Compound & Case & Theory & Remark & Result \\
\hline
amorphous SiO₂ bearing 4.1 OH per nm², with adsorbed H₂O₂ & adsorbed without dissociation, 0.69/nm² & r2SCAN+rVV10 & one small patch, and a learned potential made the glass; the surface is metastable, as it has a lower form & smallest H-acceptor separation among surface-donated O-H···O hydrogen bonds 1.67 Å; largest O-H bond length change upon adsorption 0.012 Å; largest change in O-O bond length on adsorption -0.001 Å \\
iPrOH adsorbed on Si0.5Ge0.5(100)-(2×1), with one Cl on each dimer atom & adsorbed without dissociation, 0.82/nm² & r2SCAN+rVV10 & one random arrangement of the alloy & shortest hydrogen bond donated by the adsorbate's O-H group, H···Cl distance 2.26 Å; largest C-O bond length change upon adsorption 0.012 Å \\